Simulation summary

- Ba1 Cd1 O1 S1 [Cmcm]: DFT-HSE06 formation energy -1.69 eV per atom
- Li3Ni4SbO8 [C2/m]: r2SCAN+U formation energy -1.65 eV per atom
- In1 O4 V1 [Cmcm]: DFT-HSE06 formation energy -2.13 eV per atom
- Cu2 In1 Tb1 [Fm-3m]: r2SCAN+rVV10 formation energy -0.40 eV per atom
- Dy1 Rh2 Si2 [P4/nmm]: DFT-r2SCAN formation energy -1.13 eV per atom
- Al1 As2 K2 Na1 [Ibam]: r2SCAN+rVV10 formation energy -0.73 eV per atom
- Cu1 Ga1 La2 [Amm2]: DFT-r2SCAN formation energy -0.40 eV per atom
- Cd2Ge2As3P [C2]: DFT-r2SCAN formation energy -0.15 eV per atom